DFT results

HSE06 hybrid DFT gives orthorhombic perovskite YLaO3(001) (11.7 Å thick film) a mean distance to the nearest neighbour of 2.243 Å, a distance between the film's outermost nuclei of 10.32 Å and a shortest distance between two atoms of 2.128 Å.
GGA-PBEsol predicts that a (010) film of La3Pd3Ge (about 9 Å thick (on the ordered crystal's own axes), with Y for the outermost La) has a mean distance to the nearest neighbour of 2.724 Å, a height between the outermost atoms of 6.897 Å and a distance from a replaced site to the nearest atom of the rest of the film of 2.904 Å.